DFT results

## tantalum(III) nitride [#189], interstitial chlorine, minimum-energy configuration, Cl_N plus kicked-out N, Cl coordination 5 Ta + 3 N, off-lattice host N
DFT-r2SCAN results
shortest Cl-Ta distance: 2.21 Å
shortest Cl-N distance: 2.50 Å
distance of Cl from the nearest ideal N site (a vacated one): 0.22 Å